Computed values

DFT (r2SCAN) predicts that Sn4PbGeSi2 [Cm] (-1.5% biaxial strain in the (001) plane) has a lowest ω_opt(Γ) (< 0 if imaginary) of 20.69 cm⁻¹.

rVV10 predicts that TiSn2S2Se4 [P-3m1] has a lowest ω_opt(Γ) (< 0 if imaginary) of -119.8 cm⁻¹.

DFT (r2SCAN) gives CaHOBr [P63mc] (at the lattice parameters of SrHOBr) a lowest ω_opt(Γ) (< 0 if imaginary) of 42.34 cm⁻¹, an average high-frequency dielectric constant of 2.837, a mean long-wavelength refractive index of 1.684 and an extraordinary minus ordinary refractive index of -0.013.

HSE06+D3(BJ) predicts that MoTiS2Te2 [P3m1] has a lowest ω_opt(Γ) (< 0 if imaginary) of 35.87 cm⁻¹.